Simulation summary

We ran PBEsol on FeIrGa (Pnma) and found that its SCF anisotropy field μ₀H_a at the PBEsol level is 10.3 T, its hardness parameter κ calculated self-consistently with PBEsol is 2.48, its upper bound on the maximum energy product (self-consistent PBEsol) is 139 kJ/m³ and its PBEsol saturation magnetization μ_0M_s is 0.83 T.
When rhombohedral MnFe$_{2}$TcO$_{6}$ (R3) is calculated with PBEsol, the SCF anisotropy field μ₀H_a at the PBEsol level is 7.00 T, the hardness parameter κ calculated self-consistently with PBEsol is 4.01, the upper bound on the maximum energy product (self-consistent PBEsol) is 10 kJ/m³ and the PBEsol saturation magnetization μ_0M_s is 0.22 T.